{"formula": "2H-SiC", "sg": "P63mc", "case": "started as wurtzite", "xc": "vdW-DF-cx", "remark": "doubtful: it includes the strain energy of another functional's geometry", "energy relative to the P3m1 structure [meV/atom]": 4.19}